{"compound": "wurtzite AlN", "space_group": "P63mc", "system": "Mo on Al's site, charge +1, spin 1, about C3v symmetry, nucleus: Al with 4 N at 1.86 to 1.92 Å, 3.0 Å from the atom with the most spin, mean of 3 alike", "method": "HSE", "²⁷Al quadrupolar coupling constant [MHz]": 5.96, "η": 0.68, "Voronoi atomic spin population ρ [electrons]": 0.010, "integrated s spin density inside the atomic PAW sphere [electrons]": 0.003, "p-projected spin magnetization within the atom's PAW sphere [electrons]": 0.003, "Nd↑ − Nd↓ in the atom's PAW sphere [electrons]": 0.002}
{"compound": "SiClCH3 adsorbed on Si/Ti-terminated C54-TiSi2(131) (axes a < b < c)", "method": "RPBE//rev-vdW-DF2", "remark": "the same calculation in rev-vdW-DF2 missed its lab check", "formation energy ΔEf with respect to gaseous CH₄, SiH₄, HCl and H₂ [eV]": -0.89}
{"compound": "α-cristobalite SiO2(101) with 4.9 single silanols per nm²", "system": "band of the O-H stretch of weakly hydrogen-bonded OH bonded to Si (the higher in wavenumber of 2 such; 3 modes per cell) at the reacting site before the step O-H* + Hf(OMe)4 → O-Hf(OMe)3* + MeOH, 1.6 nm² cell", "method": "r2SCAN+rVV10", "d_avg of the bonds involved in the stretching mode [Å]": 0.964, "bond-projected interatomic force constant in Cartesian coordinates [eV/Å²]": 48.9, "H-bond contact distance between H and O [Å]": 2.55}
{"compound": "bare (111)-oriented nickel surface", "system": "C atom (in C2H5S; bonded to 2 H, C and S) of reacted EtSH (split into C2H5S (on Ni) and H (on Ni)), areal coverage of 1.20 per square nanometer", "method": "r2SCAN ΔSCF on r2SCAN+rVV10 geometries", "remark": "its lab check passed, but had no case like this; other products may be lower", "C 1s core-level binding energy (CLBE, Fermi-level reference, aligned to one measured peak) [eV]": 284.92}
{"compound": "a-Ta₂O₅ functionalized with OH at 4.7 groups/nm²", "system": "C atom (in C8H26HfN4; bonded to 3 H and N; C-N 1.45 Å; one of 7 alike) of reacted Hf(NMe2)4 (turned into C8H26HfN4 (with H2 from the slab, on O)), areal coverage of 0.79 per square nanometer", "method": "HSE06 ΔSCF on r2SCAN+rVV10 geometries", "remark": "its lab check passed, but had no case like this; one small patch, and a learned potential made the glass; the surface is metastable, as it has a lower form; other products may be lower", "C 1s core ionization energy (relative to the vacuum level of the surface with no adsorbate, calibrated using one experimental peak) [eV]": 290.88}
{"compound": "interstitial O near the interface of Al2O3 on cation-terminated In0.5Ga0.5As(001)", "system": "6.0 Å into the In0.5Ga0.5As from interface 2, the lower cation-terminated (001) face of In0.5Ga0.5As against Al2O3, bonded to 1 As + 1 Ga + 1 In at charge +2, bonded to 2 Ga + 2 In at charge -2", "method": "HSE", "remark": "one site in one model; shallow levels aren't counted; its depth differs with its charge", "preferred charge state in the p-type limit (Fermi level at the In₀.₅Ga₀.₅As VBM) [e]": 2, "stable charge q at the In₀.₅Ga₀.₅As conduction-band edge Fermi level position [e]": 0.00}
{"compound": "4H-SiC", "system": "Sc on the Si site paired with an interstitial F atom (Sc_Si–Fᵢ), 4H polytype, charge -1, spin 1/2, on the quasi-cubic site of Si, about C1 symmetry, nucleus: Si with 1 F at 1.88 Å and 4 C at 1.89 to 1.97 Å, 1.92 Å from the atom with the most spin", "method": "HSE", "remark": "this charge is never the stable one; the isotropic part lacks core polarization", "smallest-magnitude principal value of the ²⁹Si hyperfine tensor [MHz]": 26.3, "²⁹Si A-tensor principal component of second-largest magnitude [MHz]": 27.9, "²⁹Si HF tensor principal value Aii (largest in magnitude) [MHz]": 28.7}
{"compound": "Al(CH3CH(CH2)CH3)2(N(CH3)2) adsorbed on Al-terminated D023-ZrAl3(110)", "method": "optB88-vdW//rev-vdW-DF2", "remark": "the same calculation in rev-vdW-DF2 missed its lab check; some starts fell apart, so it may be short-lived", "chemisorption or physisorption energy (negative if bound) [eV]": -2.13, "E_form using solid Al and CH₄, NH₃ and H₂ gases as references [eV]": 4.33}
{"compound": "the reaction CH3CHCH2* → CH2CHCH2* + H* on Si-terminated IrSi(011) (axes b < a < c) precovered with 15.3 Si per nm²", "system": "1.57 nm² cell", "method": "harmonic transition-state theory on r2SCAN+rVV10//rev-vdW-DF2", "remark": "the same calculation in rev-vdW-DF2 missed its lab check on clean surfaces' barriers; the barrier may be too high, as the path starts above the reactants' lowest state; the layer is metastable", "reactive sticking coefficient at 300 °C (log10)": -1.8}
{"compound": "Cl-terminated m-HfO₂(1̄11) (9.2 Cl nm⁻²)", "system": "reaction Hf(CF3COO)4* → Hf vacancy + Hf(CF3COO)4(g) at a top Hf atom (originally bonded to 4 O and 3 Cl), 1.31 nm² supercell", "method": "ωB97M-V//r2SCAN+rVV10", "remark": "not checked against measurements; includes the strain of a crowded layer; may include a rearrangement of the surface", "etch product desorption energy [eV]": 3.68}
{"compound": "one H atom on free-standing monolayer 1H-WSe2 with one Se vacancy in the upper face", "method": "RPBE-D3(0) on r2SCAN+rVV10 geometries", "remark": "barely checked against measurements", "binding energy at the most stable site (relative to the free atom, positive if bound) [eV]": 2.46, "ΔE relative to ½ H₂, deepest site [eV]": -0.18}
{"compound": "surface reaction H₂O* + Br* → HBr* + OH* on the Si-terminated Mo₅Si₃(110) surface", "method": "rev-vdW-DF2", "remark": "this method missed its lab check; the path's real top is probably higher; only an estimate, as no saddle converged", "activation energy relative to the separately adsorbed reactants [eV]": 0.99}
{"compound": "N-precovered Ir(111) (3.9 N per nm²) with adsorbed CCH₂CH₂C", "system": "supercell area of 1.03 nm²", "method": "r2SCAN+rVV10//rev-vdW-DF2", "remark": "the same calculation in rev-vdW-DF2 missed its lab check on clean surfaces", "formation energy relative to CH₄(g) and H₂(g) [eV]": 3.77, "change in adsorption energy relative to the clean surface (positive = weaker binding) [eV]": 0.85}
{"compound": "•In≡P2O dangling bond with an added H, near the Al₂O₃/InP(001) interface with In termination", "system": "0.3 Å inside InP from interface 2, where its bottom cation-terminated (001) surface meets Al₂O₃", "method": "HSE", "remark": "one site in one model", "net magnetic moment (spin only) in charge state 0 [μB]": 0.00}
{"compound": "beta-Ga₂O₃", "system": "O interstitial paired with an O interstitial (Oᵢ–Oᵢ), charge 0, at a 3-fold site of O, C1 but nearly Cs symmetry, local vibrational mode: the 2nd highest of 2, mainly a stretch of O-O", "method": "PBEsol at r2SCAN's lattice", "remark": "its lab check passed, but had no case like this", "harmonic vibrational frequency (80-site supercell, single k-point) [cm^-1]": 954}
{"compound": "amorphous Ga-Zn oxide (Ga:Zn = 1:1)", "system": "O atom (bonded to 2 Ga and 1 Zn; 2.52 Å from the defect) at interstitial H (charge -1; as H on metal; nearest metals Zn at 1.6 Å, Zn at 1.7 Å, Ga at 3.2 Å, Ga at 3.2 Å and Ga at 3.5 Å)", "method": "HSE06 on r2SCAN geometries", "remark": "such values missed their lab check; a learned potential made the glass; usually not the lowest form at this charge; includes a lasting rearrangement of the glass", "¹⁷O quadrupole coupling constant (C_Q) [MHz]": -3.98}